Calculated properties

amorphous Sb16Se50Te34; r2SCAN+rVV10 (remark: a learned potential made the glass); harmonic cV at 500 K: 0.241 kJ/(kg K); harmonic cV at 600 K: 0.242 kJ/(kg K)
Fe73B16Cr6Si5 glass; r2SCAN meta-GGA (remark: a learned potential made the glass); harmonic cV at 500 K: 0.502 kJ/(kg K); harmonic cV at 600 K: 0.510 kJ/(kg K)
amorphous Ge46As17Te24Se13; r2SCAN+rVV10 (remark: a learned potential made the glass); harmonic cV at 100 K: 0.205 kJ/(kg K); harmonic cV at 150 K: 0.242 kJ/(kg K); harmonic cV at 200 K: 0.260 kJ/(kg K); harmonic cV at 250 K: 0.269 kJ/(kg K); harmonic cV at room temperature: 0.274 kJ/(kg K); harmonic cV at 400 K: 0.279 kJ/(kg K)
amorphous Fe66Zr18B16; r2SCAN meta-GGA (remark: a learned potential made the glass); harmonic cV at 100 K: 0.226 kJ/(kg K); harmonic cV at 150 K: 0.308 kJ/(kg K); harmonic cV at 200 K: 0.355 kJ/(kg K); harmonic cV at 250 K: 0.383 kJ/(kg K); harmonic cV at room temperature: 0.401 kJ/(kg K); harmonic cV at 400 K: 0.422 kJ/(kg K)
amorphous 32.1Al2O3–50.7SiO2–17.2Y2O3 (mol%); r2SCAN+rVV10 (remark: a learned potential made the glass); harmonic cV at 500 K: 0.809 kJ/(kg K); harmonic cV at 600 K: 0.852 kJ/(kg K)
amorphous 33.3Al2O3–53.3MgO–13.3SiO2 (mol%); r2SCAN+rVV10 (remark: a learned potential made the glass); harmonic cV at 100 K: 0.257 kJ/(kg K); harmonic cV at 150 K: 0.440 kJ/(kg K); harmonic cV at 200 K: 0.597 kJ/(kg K); harmonic cV at 250 K: 0.722 kJ/(kg K); harmonic cV at room temperature: 0.820 kJ/(kg K); harmonic cV at 400 K: 0.955 kJ/(kg K)
amorphous Sb28Si20Te30Se22; r2SCAN+rVV10 (remark: a learned potential made the glass); harmonic cV at 500 K: 0.255 kJ/(kg K); harmonic cV at 600 K: 0.257 kJ/(kg K)
amorphous Sb17Te51Se32; r2SCAN+rVV10 (remark: a learned potential made the glass); harmonic cV at 100 K: 0.184 kJ/(kg K); harmonic cV at 150 K: 0.204 kJ/(kg K); harmonic cV at 200 K: 0.212 kJ/(kg K); harmonic cV at 250 K: 0.216 kJ/(kg K); harmonic cV at room temperature: 0.219 kJ/(kg K); harmonic cV at 400 K: 0.221 kJ/(kg K)